DFT results

CrIr₃ in Pm-3m, vanadium replacing Cr, 1 out of 8 / PBEsol+DMFT / max. long-lived d moment (PM state) 1.104 μB / largest instantaneous d-shell magnetic moment 2.276 μB
MgMnBi₂S₄Cl₂ in C2/m, neutral vacancy on the Cl sublattice (V_{Cl}), supercell of 30 atoms / PBEsol+DMFT (remark: not the ground state) / max. long-lived d moment (PM state) 4.794 μB / largest instantaneous d-shell magnetic moment 4.816 μB
Ti₄SnTe₈ in R-3m / PBEsol+DMFT / max. long-lived d moment (PM state) 0.485 μB / largest instantaneous d-shell magnetic moment 1.679 μB
YPd₂Si(10-10) surface in P6₃/mmc, t_film = 3.7 Å / PBEsol+DMFT / max. long-lived d moment (PM state) 0.023 μB / largest instantaneous d-shell magnetic moment 0.718 μB / mass enhancement m*/m 1.013
ScHfRuCo in P4mm, Zr replacing Hf (Zr_{Hf}), 1 out of 8 / PBEsol+DMFT / max. long-lived d moment (PM state) 0.250 μB / largest instantaneous d-shell magnetic moment 1.443 μB
NiAuIn₂, (11-20) film, around 8 angstroms thick, outermost indium swapped out for aluminum / PBEsol+DMFT / max. long-lived d moment (PM state) 0.059 μB / largest instantaneous d-shell magnetic moment 0.942 μB / mass enhancement m*/m 1.138
Rh3Pt12Cu in P4/mmm, Fe substituting for Pt (site 3 of 5), 8.33% Fe / PBEsol+DMFT / max. long-lived d moment (PM state) 2.869 μB / largest instantaneous d-shell magnetic moment 3.035 μB
Fe₂Pt₅Ni₃ in C2/m / PBEsol+DMFT / max. long-lived d moment (PM state) 2.719 μB / largest instantaneous d-shell magnetic moment 2.911 μB
Mn2FeCo in I-4m2, (100) surface, 3.5 Å film / PBEsol+DMFT / max. long-lived d moment (PM state) 3.873 μB / largest instantaneous d-shell magnetic moment 3.963 μB
Sc₄Ru₃Fe(100) surface in I4/mmm, t_film = 4.5 Å / PBEsol+DMFT / max. long-lived d moment (PM state) 2.387 μB / largest instantaneous d-shell magnetic moment 2.617 μB
Cr₂GaN(11-20) surface in R3m, t_film = 4.2 Å / PBEsol+DMFT / max. long-lived d moment (PM state) 2.253 μB / largest instantaneous d-shell magnetic moment 2.861 μB
YMnFeSi₂ in I-4m2 / PBEsol+DMFT / max. long-lived d moment (PM state) 2.044 μB / largest instantaneous d-shell magnetic moment 2.617 μB